DFT results

According to LAK on r2SCAN geometries, an O atom (bonded to 1 In, 1 Ga and 1 Zn; 2.52 Å from the defect) at interstitial H (charge +1; as a hydroxyl; nearest metals Zn at 2.3 Å, Zn at 2.3 Å, Zn at 2.5 Å, In at 2.6 Å and Ga at 2.9 Å) in glassy InGaZnO4 (remark: such values missed their lab check; a learned potential made the glass) has a ¹⁷O NMR quadrupolar coupling parameter C_Q of 5.07 MHz.